| formula | case | method | remark | result |
|---|---|---|---|---|
| CH<sub>3</sub>OH* → CH<sub>2</sub>OH* + H* on Rh(111) precovered with 11.9 O/nm² | supercell area of 1.01 nm² | optB88-vdW//rev-vdW-DF2 | the same calculation in rev-vdW-DF2 missed its lab check on clean surfaces' barriers; the barrier may be too high, as the path starts above the reactants' lowest state | activation barrier from the adsorbed reactant 1.18 eV; energy of the transition state less that on the clean surface, both relative to the gas 0.19 eV |
| CH<sub>3</sub>CH(CH<sub>3</sub>)OH* → CH<sub>3</sub>CH(CH<sub>3</sub>)O* + H* on Ir(111) precovered with 7.8 Cl/nm² | supercell area of 1.03 nm² | RPBE//rev-vdW-DF2 | the layer rearranges into a higher form than its reference, and a lower one may exist; the barrier may be too high, as the path starts above the reactants' lowest state; the search may have missed a lower arrangement of the layer; the reactant is unbound in this method, so this means little | activation barrier from the adsorbed reactant 1.50 eV |
| surface reaction CH<sub>2</sub>CCHC_ads → CHCCHC_ads + H_ads on RuAl(110), Al/Ru termination | - | RPBE//rev-vdW-DF2 | - | activation barrier from the adsorbed reactant 0.52 eV |
| the reaction SiCl3N(C(CH3)(NCH(CH3)2))(CH(CH3)2)* → iPr-amd* + SiCl3* on Ni/Si-terminated NiSi(010) (axes b < a < c) | iPr-amd: N,N'-diisopropylacetamidinate | optB88-vdW//rev-vdW-DF2 | the same calculation in rev-vdW-DF2 missed its lab check; a lower, chelated state may have been missed; the path may rise further; only an estimate, as no saddle converged | activation barrier from the adsorbed reactant 0.99 eV |